harmonic transition-state theory on r2SCAN+rVV10//rev-vdW-DF2 run on scission of surface-bound Rh(CH2CHCH2)3 into surface-bound Rh(CH2CHCH2)2 and CH2CHCH2 on Rh(111) (remark: the same calculation in rev-vdW-DF2 missed its lab check on barriers; it probably has a faster way to split; the saddle is mainly another motion than the bond's breaking; the slab's lower magnetic state isn't used) finished: log10 k_fwd (s⁻¹) at 200 °C = 8.8, log10 k_fwd (s⁻¹) at 300 °C = 9.5, log10 k_fwd (s⁻¹) at 400 °C = 10.0, common logarithm of the rate constant of the back reaction in s⁻¹ per site, at 300 °C and unit coverages = -15.8, log10 of the reaction probability per gas-surface collision at 300 °C = 0.0
r2SCAN run on amorphous indium gallium zinc oxide with an atomic ratio of In:Ga:Zn = 5:1:6, O atom (bonded to 3 In and 1 Zn; 3.83 Å from the defect) at interstitial H (charge +1; as a hydroxyl; nearest metals Zn at 2.2 Å, Zn at 2.3 Å, Zn at 2.4 Å, In at 2.8 Å and In at 2.9 Å) (remark: not checked against measurements; a learned potential made the glass; without the cell's charged background, about 0.2 eV higher per unit of positive charge; with the core hole its sign may differ) finished: initial-state chemical shift of the O 1s binding energy from its mean in the defect-free film = 0.05 eV, O 1s binding energy shift in the initial-state approximation, relative to the same atom without the defect = 0.15 eV
r2SCAN+rVV10 run on Si0.5Ge0.5(100)-(2×1), with one H on each dimer atom, C atom (in C5H3F6O2; bonded to H and 2 C) of reacted hexafluoroacetylacetone (enol) (turned into C5H3F6O2 (with H from the slab, on Si)), coverage 0.82 per nm² (remark: one random arrangement of the alloy; other products may be lower) finished: d(C–H) = 1.08 Å, shortest C–C bond length = 1.34 Å, max. C-C bond distance = 1.49 Å, vertical position with respect to the top non-H surface atom prior to adsorption = 3.0 Å
optB88-vdW//rev-vdW-DF2 run on CC(O)CC(CF3)O adsorbed on Al-terminated θ-CuAl2(001) (remark: the same calculation in rev-vdW-DF2 missed its lab check; the surface itself rearranges) finished: formation energy referenced to gas-phase CH4, H2O, HF and H2 = 6.80 eV
r2SCAN-D4//ωB97X-D3(BJ) run on gas-phase dissociation BMe2(NCO) → BMe2 + NCO (remark: not checked against measurements) finished: bond cleavage energy at 0 K = 5.63 eV
RPBE//r2SCAN+rVV10 run on (110) surface of tungsten carrying 0.9 O per nm² on the terrace, etch step *W + *O → WO(g) (the W is an adatom, and takes O from the terrace), A = 1.13 nm² per surface cell (remark: not checked against measurements; a higher saddle may lie on the way; its electronic state is in doubt) finished: overall activation barrier including product desorption (maximum energy increase from any state to a subsequent one) = 5.85 eV
r2SCAN run on IrAl [Pm-3m], free-standing 2.33 nm thick (110) film, 11 atomic layers (remark: not checked against measurements) finished: per-atom excess energy E_exc vs. bulk (0 K) = 0.142 eV per atom, surface excess energy based on nominal area at 0 K = 1.97 J/m^2
HSE06//r2SCAN+rVV10 run on β-Si3N4(0001) with 6.0 F and 6.0 NH per nm², after replacing 4.0 N per nm² by 3 F each, reaction N(surface) + 3 HF(g) → 3 F(surface) + NH3(g), 1.50 nm² cell (remark: not checked against measurements; a rebuilt layer, which a real surface needn't reach) finished: average ΔE of reaction over the coverage range from zero to the present coverage = -2.70 eV, avg. reaction energy, initial coverage 2.7 nm⁻², final coverage as stated = -4.22 eV
RPBE on r2SCAN+rVV10 geometries run on isolated Mn atom on a suspended pristine 1T-ZrS2 monolayer (remark: not checked against measurements) finished: barrier to cross the sheet from its landing position = 2.52 eV
HSE06 run on sinoite (disilicon dinitride oxide), Si vacancy next to an O antisite on the N site, charge 0, spin 1/2, about C1 symmetry, nucleus: O with 2 Si at 1.63 Å, part of the defect, 3.92 Å from the atom with the most spin finished: smallest-magnitude principal value of the ¹⁷O hyperfine tensor = 0.03 MHz, principal component of A(¹⁷O) with the second-largest magnitude = 0.05 MHz, ¹⁷O principal hyperfine coupling constant (largest in magnitude) = -0.38 MHz, core spin-polarisation contribution to A_iso(¹⁷O) = 0.01 MHz
HSE06 run on near-interface oxygen vacancy at the Al2O3/In0.5Ga0.5As(001) interface with cation termination, 0.8 Å into the amorphous Al2O3 from interface 2, the lower cation-terminated (001) face of In0.5Ga0.5As against Al2O3, at a site bonded to 1 Al + 1 Ga + 1 In (remark: one site in one model; one charge is only metastable; includes a wider rearrangement of the stack; this method missed its lab check) finished: (+1/0) charge transition level above the VBM of In0.5Ga0.5As = -0.25 eV, distance below the In0.5Ga0.5As CBM of the Fermi level at which charge states +1 and 0 have equal formation energy = 0.77 eV, Et − Ev (+1/0), a-Al2O3 = 1.71 eV, E_CBM(a-Al2O3) − ε(+1/0) = 3.72 eV, (0/-1) charge transition level above the VBM of In0.5Ga0.5As = 0.99 eV, distance below the In0.5Ga0.5As CBM of the Fermi level at which charge states 0 and -1 have equal formation energy = -0.47 eV
transition-state theory on PBEsol with r2SCAN+rVV10's prefactor run on single Al adatom at a B-type step on Al(111) with Si in every other edge site (remark: the same calculation in r2SCAN+rVV10 missed its lab check on barriers; the added element's arrangement is assumed; the prefactor is assumed, and may be tenfold off; only a scale, as the barrier is under 3 kT) finished: interlayer mass-transport rate per path, exchange mechanism, downward, at 25 °C = 6.3e+11 s⁻¹, interlayer mass-transport rate per path, exchange mechanism, downward, at 100 °C = 9.1e+11 s⁻¹, interlayer mass-transport rate per path, exchange mechanism, downward, at 250 °C = 1.4e+12 s⁻¹, interlayer mass-transport rate per path, exchange mechanism, downward, at 400 °C = 1.8e+12 s⁻¹
PBEsol run on hexagonal close-packed titanium, diffusion of Ti-site Mo via Ti vacancies, path: the lowest for long-range travel (remark: a rival form or path lies close; this method missed its lab check) finished: volume of migration, defined as +∂Em/∂p = -1.5 Å³, biaxial strain sensitivity of the activation energy for migration, (001) plane, tension positive = 55 meV/%, minimum strain derivative of the migration barrier over orientations, uniaxial stress along [100] (tensile strain positive) = 10 meV/%, maximum strain derivative of the migration barrier over orientations, uniaxial stress along [100] (tensile strain positive) = 28 meV/%
ωB97X-D3(BJ) run on prereaction complex for the ligand exchange BCl3(g) + Al(C2H5)3(g) → BCl2CH2CH3(g) + Al(C2H5)2Cl(g), multiplicity: singlet finished: d(Al–Cl) for the bond formed by the reaction = 2.73 Å, Al-Cl Mayer bond order (bond formed by the reaction) = 0.20
r2SCAN+rVV10 on rescaled r2SCAN geometries run on RuSi [Pm-3m], C trapped at a vacancy of Si, C next to 1 Si and 4 Ru, including the vacancy's formation, C taken from CH4 with release of H2, removed Si referred to the pure element (remark: not checked against measurements) finished: solution energy E_sol excluding zero-point energy = 4.28 eV, energy of solution corrected for zero-point vibrations using r2SCAN frequencies = 3.73 eV
HSE06-D3(BJ)//r2SCAN+rVV10 run on clean (001) surface of silicon with 2×1 periodicity, reaction GeH4(g) → GeH3* + H* (dissociative adsorption) at neighbouring atoms of two dimers in one row (bare Si and bare Si), lateral cell area of 2.36 nm² (remark: not checked against measurements) finished: energy of adsorption before reaction, with negative values for bound states = -0.54 eV, reaction energy for the lowest-energy site found, from separated reactants to product = -2.29 eV